crystal	space group	functional	result
Pd2HfSb	P4/mmm	DFT (r2SCAN)	heat of formation -0.62 eV atom⁻¹
GaBi	P21/m	r2SCAN+rVV10	normalized first moment of the occupied Bi 6p projected density of states about E$_F$ -2.75 eV